DFT results

| Compound | Symmetry | Case | Functional | Volume [Å³ per atom] |
|---|---|---|---|---|
| Ta2Nb2CN | P3m1 | +1% (0001) biaxial strain | HSE06 | 13.8 |
| Pb6CdSe7 | I4/mmm | -0.5% biaxial strain in the (110) plane | HSE06 | 28.4 |
| InAl2N3 | I-4m2 | - | PET-MAD-S 1.6 (machine-learned potential) | 12.0 |
| C4SiGe3 | R3m | - | MACE-MPA-0 (machine-learned potential) | 13.4 |
| TiVGe | P4/nmm | - | HSE12s+SOC | 14.7 |
| Cd2SSe | R3m | - | PBEsol | 26.4 |
| La3Tl3Se2STe3 | Cm | - | r2SCAN | 34.8 |
| Rb2SCl6 | Fm-3m | +1% uniaxial strain along [111] | r2SCAN | 27.5 |
| Sr2MgSb2 | Cmc21 | -0.8% uniaxial strain along [001] | r2SCAN | 34.2 |
| NbVW2 | Cmmm | - | PBEsol | 15.4 |
| MoTi3C4 | I4/mmm | - | r2SCAN | 10.1 |
| Pt3S8 | R-3 | - | PBEsol | 17.7 |
| Ga4Al3NP6 | R3m | - | PET-MAD-S 1.6 (machine-learned potential) | 18.9 |
| MgAgPdAu | Pmmm | - | r2SCAN | 16.4 |
| Sr2Bi2Se7 | Imma | - | r2SCAN | 30.8 |
| MgAg2SiS4 | I-42m | at p = 1 GPa | r2SCAN | 21.4 |